Simulation summary

crystal; case; method; result
Si(111) with one chemisorbed fluorine atom on every atop site; recoil ejection of SiF from the surface, T = 0 K, supercell area 1.15 nm², one trajectory following a 7.628 eV outward normal recoil of the whole SiF species, with its Si atom 1.61 Å deeper than the topmost atom and 3 Si–Si bonds to the surface; r2SCAN molecular dynamics; "E_kin,⊥(SiF) at t = 9.45 fs 6.71 eV; E_kin,⊥(SiF) at t = 20.08 fs 4.59 eV; E_kin,⊥(SiF) at t = 33.76 fs 2.58 eV; E_kin,⊥(SiF) at t = 50.28 fs 1.92 eV; E_kin,⊥(SiF) at t = 68.81 fs 1.48 eV; E_kin,⊥(SiF) at t = 91.69 fs 1.13 eV"
β-Si3N4(0001) with 6.0 F and 6.0 NH per nm²; recoil ejection of SiF from the surface, kick 25° from the outward normal at a random open azimuth to the group SiF as a whole, which has 3 Si-N bonds to the surface and whose Si lies 1.28 Å below the highest atom, 1.50 nm² cell at 0 K, one trajectory after a recoil of 21.89 eV; r2SCAN molecular dynamics; "E_kin,⊥(SiF) at t = 6.69 fs 15.37 eV; E_kin,⊥(SiF) at t = 12.6 fs 11.99 eV; E_kin,⊥(SiF) at t = 21.06 fs 8.36 eV; E_kin,⊥(SiF) at t = 30.51 fs 5.90 eV; E_kin,⊥(SiF) at t = 41.41 fs 4.24 eV; E_kin,⊥(SiF) at t = 54.11 fs 2.93 eV"